Simulation summary

With r2SCAN, we obtain for Cd4S2SeTe [C2/m] an enthalpy of formation of -0.60 eV per atom.
Calculations on SnHgCu2STe3 [Cm, monoclinic] (4.5 GPa) with SG4 yield a N(E) within ~0.2 eV of E_F of 0.054 states/eV per atom.
With PBEsol, we obtain for GaAuCaSr [R3m, rhombohedral] a Debye temperature from elastic constants of 165.4 K.
Calculations on Sc3As2S [Immm, orthorhombic] (10 GPa) with r2SCAN yield a lowest zone-center optical phonon frequency (negative if imaginary) of 121.9 cm-1.
Calculations on VGaO4 [Cmcm, orthorhombic] with r²SCAN+D3(BJ)-ATM yield a volume of 11.4 A^3/atom.
Calculations on Sr2CuSi [Amm2] with HSE06 yield a theoretical band gap of 0.00 eV.
With PET-OMat-S (machine-learned potential), we obtain for WAlO4 [Cmmm] (remark: doubtful: it relaxed to a cell whose proportions differ from the given one's by over 8%) a lowest zone-center optical phonon frequency (negative if imaginary) of 158.3 cm-1.
With r2SCAN, we obtain for ZrY2P3 [I4/mmm, tetragonal] (remark: without LO-TO splitting) a maximum zone-center phonon frequency (no LO-TO splitting) of 334 cm-1.